DFT results

- 4H-SiC, B substitutional on C complexed with a P substitutional on C, 4H polytype, charge 0, on the C site with 4 Si at 1.89 Å and the C site with 4 Si at 1.88 to 1.90 Å, atom: B with 4 Si at 1.89 to 1.91 Å, part of the defect: r2SCAN ΔSCF (remark: such values missed their lab check, which had only other elements) core-level B 1s binding-energy shift (relative to B on Si's site at charge -1) -3.47 eV, initial-state part of the B 1s shift (relative to B on Si's site at charge -1) -3.22 eV, final-state (screening) part of the B 1s shift (relative to B on Si's site at charge -1) -0.25 eV